Q: What does PBEsol on HSE06 geometries give for Ge incorporated on the Al sublattice complexed with Li incorporated on the Al sublattice in wurtzite aluminum nitride (P6₃mc) (charge 0, spin 1/2, about Cs symmetry, nucleus: Al with 4 N at 1.87 to 1.90 Å, 1.89 Å from the atom with the most spin)?
A: The ²⁷Al quadrupolar coupling constant is 4.19 MHz and the spin-up minus spin-down electron count in the atom's Voronoi cell is 0.002 electrons.